Simulation summary

| Crystal | Space group | Case | Functional | Remark | b(¹⁹⁵Pt) (A∥ = a_iso + 2b) [MHz] |
|---|---|---|---|---|---|
| zinc-blende GaAs | F-43m | Pt on Ga's site, charge +1, spin 1, about Cs symmetry, nucleus: Pt with 4 As at 2.42 to 2.44 Å, part of the defect and with the most spin | r²SCAN on HSE06 geometries | transition-metal guests' couplings missed their lab check; the ground state is unsure; sensitive to the k-mesh; the orbital term is left out, and may be large; in a test radical the isotropic part was over 25% off the all-electron value | -90.6 |
| monoclinic ZrO2 | P21/c | Pt on Zr's site, charge -3, spin 1/2, about C1 symmetry, nucleus: Pt with 4 O at 2.02 to 2.33 Å and 1 Zr at 2.79 Å, part of the defect and with the most spin | r²SCAN on HSE06 geometries | transition-metal guests' couplings missed their lab check; this charge is never the stable one; the orbital term is left out, and may be large; in a test radical the isotropic part was over 25% off the all-electron value | -196 |